Calculated properties

| Compound | System | Method | Remark | Adsorption energy before reaction (negative if bound) [eV] | Reaction energy (from the separated reactants to the separated products) [eV] | Reaction energy (from the separated reactants to the adsorbed products, before desorption) [eV] | Desorption energy of the gaseous product [eV] |
|---|---|---|---|---|---|---|---|
| H-saturated Si(100)-(2×1) dimer surface, one H per dimer atom | reaction Si-H* + HfCl4 → Si-Cl* + HfHCl3 (ligand's swap with surface hydrogen), 1.18 nm² cell | r2SCAN+rVV10 | not checked against measurements | -0.45 | 1.20 | 0.51 | 0.69 |